Calculated properties

Compound, System, Functional, Remark, Result
bare TiN(100) surface, "reaction [C5H7N2]* + Mo(CO)6 → [C5H7N2]Mo(CO)5* + CO at a full inhibitor layer of 1,3-dimethylimidazol-2-ylidene (bound by IMe → C5H7N2* + ½ H2; 3.4 per nm²), supercell area 1.78 nm², p_gas = 10 Pa", transition-state theory on optB88-vdW//r²SCAN+rVV10, "not checked against measurements; from a constrained structure, not a true saddle; its electronic state is in doubt; the adsorbed precursor is ionized, so this holds only at about one per cell; the final products' energy is unknown; with estimated vibrations", "log10 of the net rate per site in s⁻¹, ignoring competing reactions (150 °C) -31.8; log10 of the net rate per site in s⁻¹, ignoring competing reactions (250 °C) -26.1; log10 of the net rate per site in s⁻¹, ignoring competing reactions (350 °C) -22.2"
"Si(100)-(2×1), with one H on each dimer atom, carrying the product of Mo(cht)(CO)3 → Mo(cht)(CO)2* + CO", "reaction Mo(cht)(CO)2* + H2 → Mo(cht)(CO)(H2)* + CO, 1.18 nm² cell, gas at 10 Pa", transition-state theory on rev-vdW-DF2//r²SCAN+rVV10, not checked against measurements; the saddle may be that of another motion; with estimated vibrations, "log10 of the net rate per site in s⁻¹, ignoring competing reactions (150 °C) -16.2; log10 of the net rate per site in s⁻¹, ignoring competing reactions (250 °C) -12.1; log10 of the net rate per site in s⁻¹, ignoring competing reactions (350 °C) -9.2; log10 of the net rate per site in s⁻¹, ignoring competing reactions (450 °C) -7.1"
clean Cu(111) surface, "reaction Hf(OiPr)4 → C12H27HfO4* + H* (by C-H scission; Hf(OiPr)4 = tetraisopropoxohafnium) at a full inhibitor layer of acetylacetone (enol) (bound by Hacac → C5H7O2* + ½ H2; 2.7 per nm²), supercell area 1.48 nm², p_gas = 10 Pa", transition-state theory on rev-vdW-DF2//r²SCAN+rVV10, "not checked against measurements; a product has no bond to the surface, and might desorb; an unconfirmed saddle; assumes that the H is carried off; the inhibitors move aside, over an unknown barrier; with estimated vibrations", "log10 of the net rate per site in s⁻¹, ignoring competing reactions (150 °C) -5.0; log10 of the net rate per site in s⁻¹, ignoring competing reactions (250 °C) -4.8; log10 of the net rate per site in s⁻¹, ignoring competing reactions (350 °C) -4.5"
clean W(110) surface, "reaction Hf(NMe2)4 → C8H23HfN4* + H* (by C-H scission; Hf(NMe2)4 = tetrakis(dimethylamido)hafnium) at a full inhibitor layer of (dimethylamino)dimethyl(octyl)silane (bound by SiMe2(nOct)(NMe2) → SiC11H26N* + CH3*; 1.3 per nm²), supercell area 1.48 nm², p_gas = 10 Pa", transition-state theory on optB88-vdW//r²SCAN+rVV10, not checked against measurements; assumes that the H is carried off; its electronic state is in doubt; with estimated vibrations, "log10 of the net rate per site in s⁻¹, ignoring competing reactions (150 °C) -6.3; log10 of the net rate per site in s⁻¹, ignoring competing reactions (250 °C) -6.4; log10 of the net rate per site in s⁻¹, ignoring competing reactions (350 °C) -6.4"
a-MoO₃ with 4.1 OH/nm² (Mo native oxide model), "reaction Ru(tmm)(CO)3 → Ru(tmm)(CO)2* + CO (Ru(tmm)(CO)3 = tricarbonyl(trimethylenemethane)ruthenium) at a full inhibitor layer of ethanol (bound by EtOH + OH* → C2H5O* + H2O; 3.4 per nm²), less one molecule per cell,, supercell area 1.46 nm², p_gas = 10 Pa", transition-state theory on r²SCAN+rVV10, "not checked against measurements; from a constrained structure, not a true saddle; one patch of a glass that a learned potential made; with estimated vibrations", "log10 of the net rate per site in s⁻¹, ignoring competing reactions (150 °C) -11.7; log10 of the net rate per site in s⁻¹, ignoring competing reactions (250 °C) -9.4; log10 of the net rate per site in s⁻¹, ignoring competing reactions (350 °C) -7.8"
"NH₂/NH-terminated amorphous Si₃N₄ (4.3 NH₂/nm², 4.3 NH/nm²)", "reaction N-H* + Mn(iPr-amd)2 → N-Mn(iPr-amd)* + HiPr-amd (Mn(iPr-amd)2 = bis(N,N'-diisopropylacetamidinato)manganese), supercell area 2.33 nm², p_gas = 10 Pa", transition-state theory on optB88-vdW//r²SCAN+rVV10, r2SCAN+rVV10 missed its lab check on sticking probabilities; a higher saddle may lie on the way; its edge-sharing tetrahedra may be unusually reactive; one patch of a glass that a learned potential made; the adsorbed molecule has a nearly broken bond; the slab has a lower form, "log10 of the net rate per site in s⁻¹, ignoring competing reactions (150 °C) 3.1; log10 of the net rate per site in s⁻¹, ignoring competing reactions (250 °C) 2.9; log10 of the net rate per site in s⁻¹, ignoring competing reactions (350 °C) 2.8; log10 of the net rate per site in s⁻¹, ignoring competing reactions (450 °C) 2.8"
clean Rh(111) surface, "reaction [C4H9S]* + MoO2Cl2 → Cl* + [C4H9S]MoO2Cl at a full inhibitor layer of butanethiol (bound by BuSH → C4H9S* + ½ H2; 7.0 per nm²), supercell area 0.99 nm², p_gas = 10 Pa", transition-state theory on optB88-vdW//r²SCAN+rVV10, "not checked against measurements; a lower path may exist; an inhibitor lifts off the surface, over an unknown barrier; from a constrained structure, not a true saddle; includes a rearrangement of the surface; its electronic state is in doubt; r2SCAN+rVV10's magnetism here may be an artefact; the final products' energy is unknown; with estimated vibrations", "log10 of the net rate per site in s⁻¹, ignoring competing reactions (250 °C) -44.6; log10 of the net rate per site in s⁻¹, ignoring competing reactions (400 °C) -34.6; log10 of the net rate per site in s⁻¹, ignoring competing reactions (550 °C) -28.3"
clean Ru(0001) surface, "reaction C4H7O2* → C4H7O* + O* at a full inhibitor layer of butanoic acid (bound by nPrCOOH → C4H7O2* + ½ H2; 6.3 per nm²), 1.57 nm² periodic slab model", transition-state theory on optB88-vdW//r²SCAN+rVV10, "r2SCAN+rVV10 missed its lab check on layers' densities and losses; faster ways of decomposing weren't searched; the product can fall back, so it assumes a further step that takes 1 s; the products may lie far above their lowest places; with estimated vibrations", "log10 of the net rate per site in s⁻¹, ignoring competing reactions (150 °C) -11.4; log10 of the net rate per site in s⁻¹, ignoring competing reactions (250 °C) -9.2; log10 of the net rate per site in s⁻¹, ignoring competing reactions (350 °C) -7.8; log10 of the net rate per site in s⁻¹, ignoring competing reactions (450 °C) -6.7"
"hydroxylated wurtzite ZnO(0001), with 5.6 bridging OH per nm²", "reaction O-[C3H9Si]* + Ru(EtCp)2 → O-Ru(EtCp)* + [C3H9Si]EtCp (Ru(EtCp)2 = bis(ethylcyclopentadienyl)ruthenium) at a full inhibitor layer of (dimethylamino)trimethylsilane (bound by SiMe3(NMe2) + H* → SiC3H9* + C2H7N; 2.8 per nm²), less one molecule per cell,, 1.44 nm² cell, gas at 10 Pa", transition-state theory on r²SCAN+rVV10, "not checked against measurements; from a constrained structure, not a true saddle; the final products' energy is unknown; the polar slab has an unscreened field; with estimated vibrations", "log10 of the net rate per site in s⁻¹, ignoring competing reactions (150 °C) -49.1; log10 of the net rate per site in s⁻¹, ignoring competing reactions (250 °C) -40.0; log10 of the net rate per site in s⁻¹, ignoring competing reactions (350 °C) -33.8"
bare Co(0001), "reaction CoCp2 → C10H9Co* + H* (by C-H scission; CoCp2 = bis(cyclopentadienyl)cobalt) at a full inhibitor layer of butanethiol (bound by BuSH → C4H9S* + ½ H2; 6.1 per nm²), 1.47 nm² cell, gas at 10 Pa", transition-state theory on r²SCAN+rVV10, "not checked against measurements; a surface atom is drawn up, over an unknown barrier; from a constrained structure, not a true saddle; its electronic state is in doubt; the final products' energy is unknown; with estimated vibrations", "log10 of the net rate per site in s⁻¹, ignoring competing reactions (150 °C) -63.2; log10 of the net rate per site in s⁻¹, ignoring competing reactions (250 °C) -51.4; log10 of the net rate per site in s⁻¹, ignoring competing reactions (350 °C) -43.3"
methyl-functionalized amorphous SiO₂ (model of SiOCH) with 2.8 Si-CH₃/nm² and 1.4 OH/nm², "reaction [C2H3O2]* + Ru(C6H6)(chd) → [C2H3O2]Ru(C6H6)* + chd (Ru(C6H6)(chd) = (benzene)(1,3-cyclohexadiene)ruthenium) at a full inhibitor layer of acetic acid (bound by AcOH + OH* → C2H3O2* + H2O; 0.7 per nm²), supercell area 1.45 nm², p_gas = 10 Pa", transition-state theory on ωB97M-V//r²SCAN+rVV10, "not checked against measurements; from a constrained structure, not a true saddle; one patch of a glass that a learned potential made; the products lie above the transition state; the separated products may be too high; the slab may have a lower form; with estimated vibrations", "log10 of the net rate per site in s⁻¹, ignoring competing reactions (150 °C) -35.6; log10 of the net rate per site in s⁻¹, ignoring competing reactions (250 °C) -28.8"
amorphous HfO2 with 6.7 OH per nm², "reaction O-H* + Hf(NMe2)4 → O-Hf(NMe2)3* + HNMe2 (Hf(NMe2)4 = tetrakis(dimethylamido)hafnium) at a full inhibitor layer of FC6H4NH2 (bound by FC6H4NH2 + OH* → C6H5NF* + H2O; 3.3 per nm²), 1.19 nm² cell, gas at 10 Pa", transition-state theory on HSE06-D3(BJ)//r²SCAN+rVV10, "not checked against measurements; a surface atom is drawn up, over an unknown barrier; from a constrained structure, not a true saddle; one patch of a glass that a learned potential made; the inhibitors move aside, over an unknown barrier; with estimated vibrations", "log10 of the net rate per site in s⁻¹, ignoring competing reactions (150 °C) -10.6; log10 of the net rate per site in s⁻¹, ignoring competing reactions (250 °C) -9.6; log10 of the net rate per site in s⁻¹, ignoring competing reactions (350 °C) -8.9"
clean Mo(110) surface, "reaction MoO2Cl2 → MoO2Cl2* (between the inhibitors) at a full inhibitor layer of CF3C2H4SH (bound by CF3C2H4SH → C3H4SF3* + ½ H2; 5.9 per nm²), supercell area 1.54 nm², p_gas = 10 Pa", transition-state theory on r²SCAN+rVV10, "not checked against measurements; from a constrained structure, not a true saddle; other bonds change too; the inhibitors move aside, over an unknown barrier; the top may be a constrained point on the way into the layer; with estimated vibrations", "log10 of the net rate per site in s⁻¹, ignoring competing reactions (250 °C) -27.5; log10 of the net rate per site in s⁻¹, ignoring competing reactions (400 °C) -21.5; log10 of the net rate per site in s⁻¹, ignoring competing reactions (550 °C) -17.6"
hydroxylated rutile SnO₂(110) (4.7 terminal and 4.7 bridging OH per nm²), "reaction O-H* + HfCl4 → O-HfCl3* + HCl at a full inhibitor layer of (dimethylamino)trimethylsilane (bound by SiMe3(NMe2) + H* → SiC3H9* + C2H7N; 2.3 per nm²), less one molecule per cell,, supercell area 1.29 nm², p_gas = 10 Pa", transition-state theory on r²SCAN+rVV10, not checked against measurements; an unconfirmed saddle; sensitive to the slab's thickness; with estimated vibrations, "log10 of the net rate per site in s⁻¹, ignoring competing reactions (150 °C) 3.1; log10 of the net rate per site in s⁻¹, ignoring competing reactions (250 °C) 4.1; log10 of the net rate per site in s⁻¹, ignoring competing reactions (350 °C) 4.1"
wurtzite CoO(0001) with 5.7 bridging OH per nm² (a model of cobalt's native oxide), "reaction Ru(tmm)(CO)3 → Ru(tmm)(CO)2* + CO (Ru(tmm)(CO)3 = tricarbonyl(trimethylenemethane)ruthenium) at a full inhibitor layer of 3-hexyne (bound by hexyne + H* → C6H11*; 2.8 per nm²), 1.40 nm² cell, gas at 10 Pa", transition-state theory on r²SCAN+rVV10, "not checked against measurements; from a constrained structure, not a true saddle; the final products' energy is unknown; with estimated vibrations", "log10 of the net rate per site in s⁻¹, ignoring competing reactions (150 °C) -47.9; log10 of the net rate per site in s⁻¹, ignoring competing reactions (250 °C) -38.9; log10 of the net rate per site in s⁻¹, ignoring competing reactions (350 °C) -32.7"
bare C54-TiSi2(001), "reaction Hf(NMe2)4 → C8H23HfN4* + H* (by C-H scission; Hf(NMe2)4 = tetrakis(dimethylamido)hafnium) at a full inhibitor layer of butylphosphonic acid (bound by BuPO3H2 → PC4H10O3* + H*; 3.8 per nm²), less one molecule per cell,, 1.57 nm² cell, gas at 10 Pa", transition-state theory on optB88-vdW//r²SCAN+rVV10, not checked against measurements; assumes that the H is carried off; the slab has a lower form; with estimated vibrations, "log10 of the net rate per site in s⁻¹, ignoring competing reactions (150 °C) -5.9; log10 of the net rate per site in s⁻¹, ignoring competing reactions (250 °C) -6.2; log10 of the net rate per site in s⁻¹, ignoring competing reactions (350 °C) -6.3"